First-principles data

formula & space group & functional & band gap by QSGW with the vertex [eV] & least direct gap by QSGW with the vertex [eV] \\
\hline
CaCd(CO$_{3}$)$_{2}$ & R$\bar{3}$, No. 148 & QSGW with the vertex & 7.83 & 8.71 \\